Computed values

According to r2SCAN meta-GGA, Sc impurity at the bcc Mo Σ5 (310)[001] symmetric tilt GB (solute in place of Mo, solute density per area 6.37 nm⁻²) has a minimum Sc-Mo distance of 2.81 Å, a minimum Sc-Sc distance of 3.15 Å, a Bader-analysis charge state of the scandium solute (negative = electrons gained) of 1.37 e and a Δδn (normal expansion, relative to clean GB) of 0.24 Å.